Calculated properties

Formula, Symmetry, System, Theory, Remark, Result
ZrNi2Si2, I4/mmm, "Hf substituting for Zr, 1 in 5", SG4, -, average DOS within approximately ±0.4 eV of the Fermi level 0.599 states/eV per atom
Sc₈Sn₂SeS₅, Immm, -, r2SCAN, -, average DOS within approximately ±0.4 eV of the Fermi level 0.435 states/eV per atom; excess enthalpy over a mechanical mixture of Cmmm Sc₄SnSe₃ and Cmmm Sc₄SnS₃ 16.71 meV/atom
In₃AlN₃P, P3m1, -, LDA, -, average DOS within approximately ±0.4 eV of the Fermi level 0.090 states/eV per atom
Ba-La-Pd-Sn compound Ba₂LaPd₄Sn₃, C222, "calcium replacing barium, sublattice concentration 1/6", PBEsol, -, average DOS within approximately ±0.4 eV of the Fermi level 0.594 states/eV per atom
SrMo₂Si₂C, P4/mmm, "neutral interstitial hydrogen, supercell of 24 atoms", rev-vdW-DF2, -, average DOS within approximately ±0.4 eV of the Fermi level 0.478 states/eV per atom
Sr2Pd4P3Sb, P-4m2, "neutral Sb interstitial, 30-atom cell", HSE06, -, average DOS within approximately ±0.4 eV of the Fermi level 0.286 states/eV per atom
LaCoAs2, P4/nmm, "neutral La vacancy, 32-atom cell", r2SCAN, -, average DOS within approximately ±0.4 eV of the Fermi level 0.555 states/eV per atom; spin polarization around the Fermi energy 5.86 %; total spin magnetic moment of the cell 6.635 μ_B; maximum local spin moment 0.870 μ_B
Ta15W, Pm-3m, "Zr substituting for Ta (site 1 of 4), 1 in 30", r2SCAN, -, average DOS within approximately ±0.4 eV of the Fermi level 1.223 states/eV per atom
rock-salt GaTe, Fm-3m, -, HSE06, -, average DOS within approximately ±0.4 eV of the Fermi level 0.346 states/eV per atom
iridium nickel silicide Ir₃NiSi₂, P4̄m2, "neutral nickel vacancy, supercell of 24 atoms", HSE06, -, average DOS within approximately ±0.4 eV of the Fermi level 0.465 states/eV per atom
scandium osmium germanide ScOsGe, P6̄2m, "neutral interstitial hydrogen, supercell of 27 atoms", r2SCAN, -, average DOS within approximately ±0.4 eV of the Fermi level 0.269 states/eV per atom
hafnium tantalum vanadium carbide Hf₂Ta₂V₃C₇, R3m, "nitrogen replacing carbon (site 5 of 7), 4.76% N-doped", HSE06, "doubtful: the cells may differ in a second way, such as a distortion that only some of them made, so their differences needn't come from the stated change", average DOS within approximately ±0.4 eV of the Fermi level 0.216 states/eV per atom